According to r²SCAN, In₂BP₃O₁₂ (P6₃/m) has a bulk modulus B of 67 GPa.

At the r²SCAN level, Zr₄AlAs (P4/mcc) shows a mean net atomic charge of Zr from Bader analysis of 0.71 e, a mean net atomic charge of Al from Bader analysis of -1.32 e and a mean net atomic charge of As from Bader analysis of -1.54 e.

According to r²SCAN, Rh₃Si₂ (P3̄m1) has a Rh 4d orbital occupancy per atom of 8.4, a centre of gravity of the occupied Rh 4d states with respect to the Fermi energy of -3.20 eV, a Si 3p orbital occupancy per atom of 2.6 and a centre of gravity of the occupied Si 3p states with respect to the Fermi energy of -4.78 eV.

According to r²SCAN+U, Cu₃TaNbO₈ (P1) has a mean Bader atomic volume of copper of 9.7 Å3, a mean Bader atomic volume of tantalum of 9.4 Å3, a mean Bader atomic volume of niobium of 9.4 Å3 and a mean Bader atomic volume of oxygen of 12.8 Å3.

At the r²SCAN level, K₂TeO₄ (dipotassium tellurate) (Fddd) shows a mean Bader atomic volume of potassium of 20.6 Å3, a mean Bader atomic volume of tellurium of 13.6 Å3 and a mean Bader atomic volume of oxygen of 20.7 Å3.

At the r²SCAN level, Sr3Pd3Sb (Cmcm) shows an electronic density of states at the Fermi level N(E_F) of 0.62 per eV per atom.

At the r²SCAN level, Y₂MgZn₄Al₃ (P4̄m2) shows a mean net atomic charge of Y from Bader analysis of 1.62 e, a mean net atomic charge of Mg from Bader analysis of 1.49 e, a mean net atomic charge of Zn from Bader analysis of -1.59 e and a mean net atomic charge of Al from Bader analysis of 0.55 e.

According to r²SCAN, V6GaP (Pm-3) has a small-sphere absorption in water over the 400–700 nm range of 10 μm²/μm³ and a small-sphere absorption in water over the 700–1350 nm range of 3.9 μm²/μm³.

At the r²SCAN shifted to the HSE06 gap level, Fr₂HgF₅ (P4/mmm) shows a real part of the refractive index at 589 nm with the electric field perpendicular to c of 1.82 and a real part of the refractive index for E ∥ c at 589 nm of 1.53.

According to r²SCAN+rVV10, Ba8Se3S4 (C2/m) has a saturation magnetic polarisation J_s of 0.020 T and a spin polarization at the Fermi level of -24 %.

According to r²SCAN, RbMgPdF₆ (Imma) has a V/N of 15.7 Å³/atom.

At the r²SCAN level, Mg₃Cu₈In (P3m1) shows a mean Bader atomic volume of magnesium of 6.0 Å3, a mean Bader atomic volume of copper of 16.4 Å3 and a mean Bader atomic volume of indium of 20.3 Å3.

At the r²SCAN level, CrRhAs (P6̄2m) shows a mean Bader atomic volume of chromium of 11.3 Å3, a mean Bader atomic volume of rhodium of 16.7 Å3 and a mean Bader atomic volume of arsenic of 16.8 Å3.

According to r²SCAN, CuFeCrS₄ (P4₁22) has an E_f of -0.67 eV per atom.

According to r²SCAN+U shifted to the HSE06 gap, CuHg₂NiF₈ (P1̄) has a static refractive index n(0) of 1.70, an ε_inf of 2.89, an index of refraction at 589 nm of 1.73, a long-wavelength birefringence of 0.082, a Δn at 589 nm of 0.096 and an Abbe number of 26.

At the r²SCAN+rVV10 level, BaHgNpBr₆ (P312) shows a magnitude of the spin contribution to the neptunium magnetic moment in the presence of SOC of 2.86 μB and a total spin magnetic moment with spin-orbit coupling of 2.88 μB per formula unit.

At the r²SCAN level, Ca3Al2P4 (Pnnm) shows an electron effective mass m* of 0.36 m₀.

At the r²SCAN+rVV10 shifted to the HSE06 gap level, LiCeEuSe₃ (Cmcm) shows a theoretical onset–gap separation (E_onset − E_gap) of 0.01 eV, a direct absorption edge (α = 10 μm⁻¹) of 1.51 eV, an absorption coefficient at 589 nm from direct transitions of 17 per μm and an ideal PCE at 0.5 μm absorber thickness (direct transitions only) of 32.1 %.

According to r²SCAN+rVV10 shifted to the HSE06 gap, C3H9AsN6O4 (P-1) has a direct absorption edge (α = 1 μm⁻¹) of 5.91 eV, a theoretical onset–gap separation (E_onset − E_gap) of 0.26 eV, a direct absorption edge (α = 10 μm⁻¹) of 5.96 eV, an absorption coefficient at 589 nm from direct transitions of 0.00 per μm and an ideal PCE at 0.5 μm absorber thickness (direct transitions only) of 0.0 %.

At the r²SCAN level, FrSbTeO₆ (Imma) shows an electron effective mass m* of 0.28 m₀.

At the r²SCAN+U level, Cs₃CuZn₂F₉ (C2/m) shows an E_f of -2.62 eV per atom.

At the HSE06 level, La2Ni3PdP4 (P-4m2) shows a theoretical band gap E_g of 0.00 eV.

At the r²SCAN level, V₆FeAl (Amm2) shows a d_NN(V–V) of 2.52 Å, a d_NN(V–Fe) of 2.56 Å and a d_NN(V–Al) of 2.57 Å.

At the r²SCAN+rVV10 shifted to the HSE06 gap level, K₂PaS₃ (C2/m) shows a theoretical onset–gap separation (E_onset − E_gap) of 0.02 eV, a direct absorption edge (α = 10 μm⁻¹) of 4.86 eV, an absorption coefficient at 589 nm from direct transitions of 0.00 per μm and an ideal PCE at 0.5 μm absorber thickness (direct transitions only) of 10.3 %.